Relaxed structures from a DFT study of interstitial H near the interface of Al2SiO5 on GaN(0001)

They can include metastable forms and reference structures, such as a clean host or a free molecule. Learned potentials proposed many of the starting structures, and made any amorphous part.

A periodic cell (Al30Ga75H5N75O76Si15, charge -1), relaxed in r2SCAN:
276
Lattice="11.4785 0 0 -0.4415 11.47 0 0.5053 -0.5656 23.5528" pbc="T T T"
N 0.474 1.686 0.033
N 1.002 10.163 0.046
N 3.584 0.935 0.053
N 2.692 3.969 0.087
N 8.075 5.595 0.081
N 10.27 7.885 0.057
N 7.215 8.666 0.06
N 9.372 10.905 0.086
Ga 8.422 0.74 0.519
Ga 5.393 1.502 0.507
Ga 7.561 3.771 0.512
Ga 3.669 7.544 0.536
Ga 10.681 3.026 0.632
Ga 4.508 4.533 0.595
Ga 1.406 5.326 0.617
Ga 9.869 6.044 0.592
Ga 6.697 6.874 0.604
Ga 0.571 8.364 0.646
Ga 5.844 9.908 0.573
Ga 2.829 10.559 0.598
Ga 2.238 2.204 0.681
Ga 8.923 9.114 0.715
Ga -0.338 11.406 0.7
N 8.47 0.703 2.51
N 5.391 1.464 2.507
N 7.595 3.758 2.508
N 3.621 7.569 2.538
N 2.29 2.205 2.614
N 10.694 2.995 2.589
N 4.506 4.512 2.567
N 1.428 5.311 2.575
N 9.826 6.058 2.566
N 6.722 6.831 2.579
N 0.56 8.347 2.588
N 8.946 9.118 2.643
N 5.842 9.899 2.559
N 2.758 10.628 2.567
N -0.346 11.396 2.627
Ga 6.711 0.204 3.181
Ga 3.643 0.939 3.197
Ga 0.527 1.715 3.244
Ga 8.909 2.488 3.163
Ga 5.836 3.243 3.161
Ga 2.747 4.009 3.191
Ga 11.14 4.784 3.201
Ga 8.044 5.541 3.165
Ga 4.952 6.301 3.17
Ga 1.885 7.077 3.224
Ga 10.271 7.832 3.224
Ga 7.153 8.612 3.201
Ga 4.082 9.35 3.179
Ga 1.002 10.13 3.228
Ga 9.35 10.914 3.223
N 8.926 2.478 5.133
N 5.835 3.243 5.131
N 8.049 5.535 5.137
N 4.949 6.299 5.136
N 6.72 0.194 5.15
N 3.629 0.941 5.164
N 0.538 1.705 5.197
N 2.743 3.998 5.157
N 11.145 4.77 5.157
N 1.87 7.071 5.178
N 10.27 7.838 5.179
N 7.159 8.602 5.165
N 4.07 9.357 5.151
N 0.987 10.131 5.184
N 9.368 10.9 5.176
Ga 11.574 -0.081 5.828
Ga 8.486 0.702 5.79
Ga 5.392 1.467 5.778
Ga 2.31 2.219 5.81
Ga 10.687 2.989 5.782
Ga 7.6 3.749 5.764
Ga 4.511 4.519 5.77
Ga 1.432 5.28 5.791
Ga 9.818 6.045 5.77
Ga 6.712 6.808 5.764
Ga 3.645 7.574 5.794
Ga 0.557 8.35 5.822
Ga 8.927 9.108 5.792
Ga 5.83 9.875 5.787
Ga 2.755 10.627 5.816
N 8.5 0.693 7.747
N 5.381 1.469 7.731
N 10.698 2.982 7.739
N 7.602 3.738 7.725
N 4.503 4.516 7.73
N 1.437 5.277 7.745
N 9.832 6.041 7.72
N 6.705 6.798 7.721
N 3.647 7.563 7.744
N 5.827 9.872 7.746
N 11.567 -0.091 7.798
N 2.305 2.21 7.786
N 0.571 8.36 7.781
N 8.932 9.097 7.751
N 2.748 10.619 7.786
Ga 6.717 0.201 8.339
Ga 8.053 5.538 8.312
Ga 3.641 0.926 8.408
Ga 0.523 1.701 8.394
Ga 8.937 2.479 8.374
Ga 5.822 3.254 8.365
Ga 2.754 4.009 8.397
Ga 11.153 4.764 8.359
Ga 4.947 6.283 8.406
Ga 1.892 7.059 8.39
Ga 10.276 7.826 8.361
Ga 7.155 8.581 8.357
Ga 4.07 9.328 8.421
Ga 9.349 10.87 8.425
Ga 0.991 10.14 8.469
N 8.077 5.548 10.242
N 6.711 0.227 10.264
N 8.95 2.489 10.339
N 5.815 3.267 10.317
N 11.17 4.753 10.315
N 1.901 7.049 10.325
N 10.31 7.811 10.301
N 7.143 8.563 10.297
N 3.639 0.913 10.381
N 0.504 1.692 10.361
N 2.745 4.004 10.372
N 4.941 6.256 10.37
N 4.068 9.292 10.375
N 9.308 10.853 10.41
N 0.979 10.169 10.486
Ga 5.405 1.464 10.937
Ga 2.289 2.202 10.89
Ga 7.6 3.793 10.858
Ga 9.834 6.039 10.861
Ga 6.72 6.776 10.902
Ga 0.585 8.319 10.941
Ga 5.843 9.879 10.882
Ga 11.488 -0.067 11.049
Ga 8.438 0.711 10.963
Ga 10.701 3.004 10.984
Ga 1.435 5.299 10.969
Ga 8.907 9.011 11.006
Ga 4.502 4.506 11.064
Ga 3.64 7.52 11.123
Ga 2.816 10.587 11.107
H 8.994 8.617 12.478
O 6.017 10.334 12.591
O 7.579 3.825 12.708
O 9.8 5.669 12.709
O 6.845 6.398 12.69
O 0.979 8.166 12.741
O 8.347 1.082 12.834
O 5.457 1.81 12.798
O 2.239 2.084 12.752
O 11.092 0.369 12.902
O 11.103 3.15 12.892
O 4.165 4.149 12.943
O 1.194 5.436 12.876
O 3.576 7.058 12.902
O 3.31 10.421 12.868
Al 7.111 2.256 13.418
Al 0.621 1.77 13.523
Al 11.142 4.823 13.504
Al 8.2 5.421 13.518
Al 3.87 2.227 13.612
Al 2.173 6.624 13.813
Al 9.51 0.176 13.879
O 8.146 10.086 13.995
Si 6.458 10.075 14.079
Si 0.563 8.801 14.168
Al 6.362 7.034 14.301
O 10.5 8.866 14.422
O 1.335 10.191 14.426
Si 2.877 10.774 14.365
Si 4.29 4.742 14.483
O 3.473 0.871 14.639
O 8.138 7.03 14.629
O 5.951 8.647 14.616
Al 8.851 8.631 14.843
O 8.774 4.469 14.887
O 5.572 5.586 14.865
O 6.47 -0.275 15.126
O 7.086 2.435 15.084
O 2.96 5.486 15.134
O 1.165 7.522 15.074
O 0.813 1.721 15.191
O 4.102 3.224 15.163
O 11.202 5.236 15.279
O 9.738 0.766 15.448
O 3.557 10.235 15.808
Si 9.773 4.74 16.054
Al 0.114 6.735 16.441
O 8.699 9.283 16.397
Al 1.09 0.856 16.599
Si 6.695 2.417 16.594
Al 5.205 11.02 16.642
Al 3.713 2.347 16.771
O 5.346 1.471 16.854
O 10.107 3.353 16.88
O 0.775 10.593 16.872
Al 9.519 1.353 17.007
O 1.715 3.525 17.044
Al 2.771 5.004 17.029
O 9.704 6.089 16.985
O 2.722 0.969 17.303
O 6.592 3.847 17.285
O 11.154 8.157 17.346
O 1.472 6.183 17.444
Al 2.665 10.607 17.36
O 7.813 1.589 17.501
O 6.723 6.794 17.69
O 6.513 10.034 17.654
Al 11.677 3.243 17.796
O 4.008 3.824 17.798
O 3.898 6.56 17.764
Si 8.136 9.691 17.8
O 11.307 1.377 17.898
Si 0.397 9.412 17.943
O 9.357 -0.287 18.243
O 2.025 9.029 18.164
O 4.205 10.733 18.174
Al 8.428 6.724 18.253
Si 5.363 6.877 18.537
Al 2.419 7.313 18.488
Al 5.563 4.006 18.681
O 8.442 8.444 18.79
Al 5.447 10.046 19.221
O 11.258 10.157 19.198
Al 10.757 0.102 19.261
O 11.25 4.078 19.252
O 8.799 5.322 19.319
O 4.998 8.278 19.302
Al 7.554 1.588 19.378
O 9.09 2.54 19.492
O 5.503 5.562 19.543
O 6.928 -0.024 19.706
O 6.232 2.71 19.707
Si 9.678 4.072 19.747
O 2.003 6.981 20.09
O 10.807 0.878 20.88
O 5.404 10.056 21.127
O 1.858 -0.378 21.29
O 7.933 1.238 21.297
O 1.468 2.6 21.272
O 4.554 3.711 21.26
O 9.324 7.532 21.294
O 8.016 9.992 21.319
Si 7.238 -0.403 21.409
O 10.052 3.718 21.354
O 2.118 4.869 21.385
O 11.402 5.996 21.363
O 6.374 7.421 21.372
O 2.957 8.942 21.415
H 5.501 1.483 21.517
Al 9.499 1.99 21.55
Si 6.012 2.921 21.505
O 6.916 4.321 21.507
Al 5.716 5.698 21.481
Si 2.509 6.455 21.519
O 4.118 6.643 21.471
Al 4.712 8.428 21.541
O 0.266 8.653 21.463
Al 0.348 4.304 21.552
Al 0.941 1.003 21.721
Al 7.851 8.283 21.702
Al 2.963 3.419 21.799
Si 10.795 7.374 21.833
Si 1.561 9.578 21.824
H 4.073 0.344 22.584
H 8.513 5.005 22.613
H 9.853 10.268 22.618
N 7.163 -0.338 23.333
N 6.296 2.705 23.429
N 2.322 6.572 23.371
N 9.463 1.942 23.46
N 11.682 4.2 23.513
N 5.495 5.704 23.524
N 4.643 8.741 23.518

A periodic cell (Al30Ga75H5N75O76Si15, charge -1), relaxed in r2SCAN:
276
Lattice="11.4785 0 0 -0.4415 11.47 0 0.5053 -0.5656 23.5528" pbc="T T T"
N 3.573 0.925 0.07
N 0.469 1.659 0.053
N 2.685 3.963 0.099
N 8.072 5.546 0.079
N 10.263 7.844 0.057
N 7.212 8.634 0.075
N 0.985 10.133 0.059
N 9.374 10.87 0.102
Ga 5.385 1.484 0.534
Ga 4.518 4.501 0.547
Ga 3.653 7.529 0.546
Ga 8.415 0.681 0.556
Ga 7.566 3.728 0.56
Ga 1.401 5.297 0.613
Ga 9.868 6.006 0.593
Ga 6.703 6.843 0.614
Ga 0.564 8.328 0.647
Ga 5.84 9.864 0.621
Ga 2.814 10.549 0.608
Ga 2.236 2.192 0.695
Ga 10.692 2.996 0.659
Ga 8.922 9.078 0.727
Ga -0.342 11.38 0.722
N 8.471 0.68 2.541
N 5.38 1.457 2.534
N 7.592 3.737 2.532
N 4.509 4.495 2.542
N 3.612 7.553 2.542
N 2.282 2.191 2.626
N 10.69 2.977 2.607
N 1.418 5.295 2.575
N 9.822 6.035 2.567
N 6.722 6.808 2.585
N 0.554 8.327 2.589
N 5.833 9.87 2.593
N 2.751 10.614 2.576
N -0.351 11.377 2.646
N 8.943 9.096 2.653
Ga 6.702 0.187 3.193
Ga 3.634 0.925 3.212
Ga 8.908 2.464 3.186
Ga 5.825 3.232 3.179
Ga 2.748 3.999 3.183
Ga 11.138 4.767 3.214
Ga 8.043 5.524 3.179
Ga 4.947 6.281 3.165
Ga 1.877 7.058 3.23
Ga 10.267 7.81 3.231
Ga 7.151 8.589 3.219
Ga 4.07 9.332 3.197
Ga 0.996 10.11 3.239
Ga 9.348 10.891 3.245
Ga 0.524 1.698 3.261
N 8.922 2.465 5.149
N 5.83 3.235 5.143
N 8.047 5.524 5.146
N 4.944 6.289 5.133
N 6.715 0.183 5.161
N 3.621 0.929 5.176
N 0.533 1.693 5.21
N 2.739 3.989 5.154
N 11.141 4.758 5.167
N 1.864 7.06 5.182
N 10.266 7.825 5.185
N 7.157 8.589 5.177
N 4.062 9.347 5.164
N 0.982 10.118 5.193
N 9.364 10.886 5.193
Ga 11.571 -0.093 5.843
Ga 8.48 0.689 5.803
Ga 5.385 1.456 5.787
Ga 2.306 2.212 5.817
Ga 10.684 2.978 5.796
Ga 7.596 3.738 5.774
Ga 4.505 4.512 5.775
Ga 1.429 5.27 5.796
Ga 9.815 6.035 5.781
Ga 6.705 6.796 5.77
Ga 3.639 7.562 5.799
Ga 0.552 8.339 5.832
Ga 8.924 9.095 5.805
Ga 5.825 9.864 5.795
Ga 2.747 10.616 5.83
N 5.376 1.463 7.738
N 10.694 2.977 7.75
N 7.599 3.733 7.731
N 4.497 4.513 7.731
N 1.432 5.274 7.747
N 9.83 6.039 7.729
N 6.7 6.794 7.724
N 3.641 7.56 7.748
N 11.563 -0.097 7.811
N 8.496 0.687 7.756
N 2.299 2.206 7.791
N 0.565 8.357 7.79
N 8.93 9.093 7.762
N 5.822 9.868 7.752
N 2.74 10.613 7.797
Ga 6.713 0.197 8.348
Ga 8.049 5.535 8.313
Ga 3.634 0.922 8.415
Ga 0.518 1.697 8.405
Ga 8.933 2.473 8.384
Ga 5.817 3.251 8.364
Ga 2.749 4.006 8.399
Ga 11.15 4.76 8.365
Ga 4.941 6.28 8.407
Ga 1.887 7.056 8.396
Ga 10.272 7.825 8.375
Ga 7.151 8.577 8.362
Ga 4.065 9.325 8.428
Ga 9.345 10.867 8.439
Ga 0.985 10.136 8.486
N 8.072 5.553 10.24
N 6.708 0.229 10.272
N 8.946 2.489 10.347
N 5.811 3.269 10.311
N 11.167 4.756 10.318
N 1.896 7.054 10.329
N 10.305 7.818 10.316
N 7.14 8.566 10.299
N 3.631 0.914 10.385
N 0.498 1.692 10.371
N 2.741 4.007 10.368
N 4.937 6.26 10.367
N 4.066 9.297 10.379
N 9.303 10.857 10.422
N 0.973 10.171 10.506
Ga 5.397 1.468 10.932
Ga 2.284 2.207 10.893
Ga 7.596 3.798 10.851
Ga 9.829 6.043 10.859
Ga 6.715 6.781 10.899
Ga 5.841 9.881 10.888
Ga 8.432 0.712 10.983
Ga 10.695 3.008 10.991
Ga 1.434 5.302 10.97
Ga 0.582 8.32 10.959
Ga 8.899 9.018 11.02
Ga 11.478 -0.062 11.072
Ga 4.5 4.51 11.055
Ga 3.639 7.525 11.122
Ga 2.814 10.59 11.12
H 8.98 8.65 12.498
O 6.05 10.327 12.594
O 7.572 3.846 12.697
O 9.795 5.687 12.704
O 6.843 6.421 12.687
O 5.445 1.823 12.784
O 2.231 2.108 12.753
O 0.98 8.167 12.765
O 11.074 0.391 12.921
O 8.341 1.1 12.85
O 11.102 3.168 12.895
O 4.168 4.171 12.922
O 1.196 5.458 12.869
O 3.577 7.081 12.899
O 3.328 10.415 12.875
Al 7.095 2.278 13.401
Al 0.617 1.787 13.526
Al 11.144 4.847 13.492
Al 8.194 5.44 13.511
Al 3.866 2.249 13.611
Al 2.16 6.667 13.804
Al 9.497 0.221 13.933
O 8.148 10.119 14.043
Si 6.46 10.094 14.096
Si 0.561 8.829 14.185
Al 6.36 7.056 14.299
O 10.498 8.882 14.444
O 1.325 10.23 14.403
Si 2.879 10.791 14.364
Si 4.283 4.771 14.458
O 3.465 0.888 14.622
O 8.136 7.049 14.625
O 5.956 8.667 14.639
O 8.776 4.486 14.872
O 5.569 5.606 14.852
Al 8.848 8.647 14.862
O 6.448 -0.245 15.119
O 7.033 2.475 15.056
O 4.074 3.261 15.144
O 2.962 5.531 15.108
O 1.17 7.565 15.101
O 0.805 1.714 15.194
O 11.214 5.273 15.258
O 9.719 0.816 15.505
O 3.546 10.253 15.813
Si 9.788 4.771 16.024
O 8.718 9.26 16.433
Al 0.115 6.759 16.456
Al 5.633 -0.377 16.641
Al 1.048 0.778 16.564
Si 6.626 2.435 16.561
O 5.26 1.521 16.819
Al 3.59 2.403 16.767
O 10.161 3.379 16.814
O 1.813 3.508 16.947
O 0.765 10.53 16.853
Al 2.814 5.053 16.989
O 9.714 6.118 16.958
Al 9.481 1.455 17.064
O 6.596 3.871 17.248
O 2.674 0.951 17.289
O 7.714 1.546 17.442
O 1.481 6.176 17.43
Al 2.67 10.615 17.373
O 11.168 8.13 17.45
Al 0.279 3.224 17.686
O 3.9 6.568 17.711
O 6.743 6.756 17.702
O 6.533 10.091 17.666
O 4.01 3.867 17.791
Si 8.15 9.717 17.822
O 11.345 1.381 17.873
Si 0.402 9.415 17.993
O 2.037 9.045 18.216
O 4.221 10.779 18.177
O 9.355 -0.264 18.252
Al 8.45 6.728 18.253
Si 5.359 6.877 18.503
Al 2.427 7.312 18.479
Al 5.567 4.037 18.638
O 8.422 8.456 18.818
O 11.342 4.067 19.147
Al 10.746 0.165 19.249
O 9.199 2.492 19.163
O 4.993 8.287 19.215
Al 5.478 10.066 19.194
O 11.262 10.221 19.212
Al 7.568 1.653 19.323
O 8.86 5.276 19.266
O 5.445 5.571 19.548
O 6.236 2.755 19.649
Si 9.762 4.003 19.599
O 7.015 0.035 19.803
O 2.02 6.911 20.07
O 10.724 0.88 20.915
O 5.256 9.996 21.033
O 7.801 1.955 21.248
O 10.099 3.669 21.223
O 1.811 -0.405 21.314
O 1.437 2.566 21.29
O 9.305 7.533 21.314
O 4.613 2.914 21.372
O 2.231 4.782 21.363
O 11.46 5.965 21.381
O 6.355 7.513 21.362
O 2.892 8.878 21.43
O 7.833 10.077 21.425
Si 6.918 -0.413 21.509
Si 6.287 2.897 21.477
Al 0.401 4.25 21.528
O 6.803 4.444 21.492
Al 5.752 5.84 21.486
Si 2.504 6.399 21.509
O 4.115 6.635 21.477
O 0.23 8.627 21.459
Al 4.642 8.421 21.555
H 5.928 0.741 21.727
Al 0.891 0.975 21.742
Al 9.493 2.041 21.651
Al 7.846 8.348 21.719
Al 3.019 3.276 21.799
Si 10.786 7.333 21.834
Si 1.518 9.55 21.839
H 4.078 0.359 22.6
H 8.509 4.973 22.61
H 9.858 10.252 22.634
N 6.333 2.668 23.399
N 2.312 6.532 23.361
N 7.154 -0.378 23.457
N 9.463 1.898 23.508
N 11.673 4.161 23.497
N 5.489 5.706 23.522
N 4.63 8.732 23.523

A periodic cell (Al30Ga75H5N75O76Si15, charge -1), relaxed in r2SCAN:
276
Lattice="11.4785 0 0 -0.4415 11.47 0 0.5053 -0.5656 23.5528" pbc="T T T"
N 11.133 4.797 0.018
N 4.91 6.338 0.014
N 2.711 4.001 0.087
N 8.057 5.562 0.126
N 10.194 7.867 0.138
N 7.137 8.587 0.079
N 0.892 10.125 0.12
N 9.343 10.886 0.134
Ga 5.412 1.527 0.391
Ga 7.619 3.728 0.508
Ga 5.775 9.865 0.519
Ga 8.465 0.741 0.579
Ga 2.261 2.241 0.642
Ga 10.71 3.002 0.611
Ga 4.496 4.567 0.566
Ga 3.548 7.546 0.572
Ga 2.73 10.61 0.602
Ga 1.423 5.322 0.669
Ga 9.807 6.042 0.71
Ga 6.631 6.813 0.653
Ga 0.527 8.305 0.746
Ga -0.379 11.448 0.724
Ga 8.835 9.11 0.76
N 5.379 1.479 2.412
N 8.447 0.711 2.531
N 7.584 3.745 2.497
N 5.789 9.905 2.506
N 0.057 -0.051 2.645
N 2.275 2.213 2.589
N 10.678 2.995 2.571
N 4.499 4.512 2.551
N 1.402 5.294 2.624
N 9.79 6.056 2.638
N 6.687 6.821 2.614
N 3.58 7.593 2.569
N 2.712 10.647 2.555
N 0.501 8.354 2.668
N 8.887 9.125 2.672
Ga 5.819 3.241 3.148
Ga 6.671 0.209 3.153
Ga 3.629 0.958 3.169
Ga 8.899 2.492 3.183
Ga 2.738 4.006 3.197
Ga 11.12 4.772 3.234
Ga 7.999 5.531 3.202
Ga 4.909 6.306 3.183
Ga 7.092 8.615 3.213
Ga 4.037 9.37 3.187
Ga 0.958 10.148 3.248
Ga 0.517 1.731 3.25
Ga 1.844 7.076 3.252
Ga 10.213 7.844 3.279
Ga 9.319 10.918 3.251
N 6.683 0.2 5.122
N 3.607 0.951 5.139
N 8.898 2.483 5.14
N 5.808 3.239 5.117
N 4.911 6.303 5.144
N 4.035 9.374 5.15
N 0.511 1.718 5.197
N 2.72 4 5.158
N 11.109 4.769 5.177
N 8.004 5.535 5.158
N 1.831 7.077 5.195
N 10.215 7.848 5.215
N 7.108 8.613 5.166
N 0.951 10.146 5.194
N 9.327 10.909 5.191
Ga 11.536 -0.066 5.835
Ga 8.44 0.71 5.801
Ga 5.363 1.468 5.784
Ga 2.286 2.222 5.81
Ga 10.658 2.989 5.806
Ga 7.565 3.747 5.779
Ga 4.485 4.52 5.774
Ga 1.402 5.281 5.797
Ga 9.776 6.043 5.787
Ga 6.669 6.82 5.784
Ga 3.608 7.585 5.796
Ga 0.515 8.36 5.827
Ga 8.87 9.121 5.816
Ga 5.793 9.89 5.798
Ga 2.722 10.643 5.82
N 5.353 1.466 7.736
N 7.565 3.741 7.73
N 4.474 4.519 7.727
N 1.4 5.283 7.741
N 9.787 6.041 7.724
N 6.669 6.821 7.738
N 3.611 7.577 7.736
N 5.797 9.889 7.748
N 11.52 -0.076 7.791
N 8.448 0.705 7.754
N 2.271 2.212 7.778
N 10.658 2.984 7.754
N 0.52 8.369 7.773
N 8.874 9.116 7.764
N 2.712 10.629 7.784
Ga 8.008 5.544 8.322
Ga 10.217 7.835 8.348
Ga 6.68 0.2 8.388
Ga 3.607 0.937 8.414
Ga 0.49 1.705 8.405
Ga 8.896 2.483 8.396
Ga 5.788 3.254 8.372
Ga 2.718 4.013 8.389
Ga 11.116 4.772 8.363
Ga 4.906 6.294 8.405
Ga 1.852 7.074 8.375
Ga 7.107 8.604 8.409
Ga 4.048 9.339 8.419
Ga 9.305 10.889 8.437
Ga 0.94 10.151 8.451
N 8.025 5.55 10.245
N 6.679 0.22 10.322
N 5.78 3.264 10.314
N 2.704 4.012 10.349
N 11.133 4.766 10.309
N 1.853 7.077 10.299
N 10.23 7.819 10.267
N 3.604 0.929 10.383
N 0.469 1.695 10.367
N 8.908 2.497 10.361
N 4.895 6.272 10.358
N 7.095 8.597 10.362
N 4.057 9.309 10.351
N 0.91 10.179 10.444
N 9.263 10.88 10.406
Ga 9.787 6.051 10.848
Ga 2.251 2.219 10.899
Ga 7.555 3.799 10.88
Ga 1.408 5.323 10.943
Ga 6.672 6.788 10.906
Ga 0.505 8.331 10.895
Ga 8.407 0.725 11.018
Ga 5.373 1.473 10.96
Ga 10.668 3.013 10.979
Ga 4.465 4.514 11.032
Ga 8.88 9.039 11.026
Ga 5.788 9.902 11.022
Ga 2.746 10.581 11.03
Ga 11.435 -0.06 11.069
Ga 3.589 7.552 11.102
H 9.097 8.788 12.515
O 7.523 3.824 12.727
O 9.761 5.668 12.685
O 6.805 6.401 12.683
O 0.653 8.092 12.68
O 3.179 10.225 12.744
O 5.447 1.778 12.827
O 2.192 2.069 12.758
O 1.202 5.423 12.832
O 5.909 10.376 12.757
O 10.988 0.382 12.917
O 8.298 1.076 12.9
O 11.078 3.149 12.872
O 4.165 4.114 12.863
O 3.516 7.097 12.867
Al 11.138 4.835 13.434
Al 0.565 1.753 13.519
Al 7.082 2.27 13.477
Al 8.169 5.431 13.521
Al 3.83 2.077 13.614
Al 2.191 6.565 13.825
Al 9.436 0.164 13.977
Si 0.413 8.745 14.124
O 8.079 10.053 14.102
Si 6.378 10.046 14.243
O 1.079 10.216 14.167
Si 2.705 10.587 14.226
Al 6.305 6.985 14.307
Si 4.316 4.632 14.399
O 3.416 0.672 14.526
O 8.071 6.989 14.643
O 5.902 8.58 14.684
O 10.416 8.689 14.667
O 5.594 5.47 14.826
O 8.762 4.457 14.856
O 2.997 5.398 15.023
O 1.169 7.523 15.002
Al 8.738 8.584 14.976
O 4.122 3.117 15.095
O 0.734 1.67 15.195
O 7.085 2.43 15.166
O 11.247 5.188 15.192
O 6.04 11.086 15.411
O 3.262 9.831 15.533
O 9.627 0.715 15.572
Si 9.83 4.697 15.964
Al 0.136 6.727 16.391
Al 1.112 0.634 16.472
O 8.476 9.191 16.537
Si 6.7 2.454 16.679
O 10.183 3.275 16.693
O 0.722 10.399 16.703
Al 3.611 2.325 16.769
O 1.95 3.381 16.808
Al 2.885 4.96 16.894
O 9.79 6.067 16.881
O 5.332 1.578 16.955
Al 6.203 -0.123 17.088
O 2.762 0.788 17.143
Al 2.866 10.471 17.103
Al 9.539 1.317 17.166
O 1.577 6.115 17.213
Al 0.361 3.116 17.44
O 6.761 3.811 17.492
O 4.028 6.429 17.451
O 11.265 8.04 17.507
O 7.665 1.364 17.606
O 6.896 6.665 17.618
O 11.458 1.309 17.803
O 4.061 3.782 17.778
Si 0.547 9.353 17.924
Si 8.289 9.636 18.032
O 4.365 10.702 18.014
O 2.193 8.989 18.054
Al 8.581 6.645 18.208
Al 2.572 7.239 18.227
O 6.741 10.215 18.216
O 9.585 -0.364 18.296
Si 5.451 6.753 18.299
Al 5.525 3.953 18.734
O 11.488 4.087 18.826
O 5.012 8.155 18.922
O 8.626 8.311 18.907
O 9.361 2.498 19.049
Al 11.01 0.132 19.242
O 9.038 5.232 19.218
O 0.059 10.19 19.189
Al 5.247 9.844 19.301
Si 10.009 3.999 19.451
O 5.44 5.565 19.454
Al 7.767 1.901 19.601
O 2.126 6.655 19.731
O 6.174 2.691 19.868
H 4.048 9.524 20.57
O 5.788 10.904 20.648
O 8.496 0.601 20.73
O 11.098 0.978 20.833
O 2.321 2.164 21.115
O 10.431 3.67 21.069
O 8.041 2.793 21.255
Si 2.221 6.532 21.348
O 6.085 7.597 21.342
O 4.82 3.935 21.412
O 2.053 4.785 21.42
Al 5.482 5.816 21.443
O 9.2 7.092 21.427
O 8.06 9.644 21.389
O 1.551 10.896 21.359
Al 9.612 1.963 21.521
Si 6.505 3.409 21.521
O 7.001 4.953 21.504
O 0.279 6.325 21.453
O 3.893 6.598 21.485
Si 7.136 10.93 21.5
Al 1.249 0.964 21.642
O 2.304 8.3 21.556
Al 4.385 8.321 21.587
O 11.238 8.887 21.584
Al 0.324 4.555 21.741
Al 7.74 7.986 21.73
Al 3.18 3.474 21.762
Si 10.65 7.418 21.95
Si 1.25 9.456 21.932
H 3.999 0.348 22.523
H 8.478 5.069 22.654
H 9.853 10.227 22.669
N 7.256 -0.331 23.276
N 6.342 2.768 23.29
N 9.505 1.9 23.43
N 4.51 8.802 23.445
N 4.104 0.388 23.54
N 1.021 1.131 23.529
N 2.253 6.512 23.52
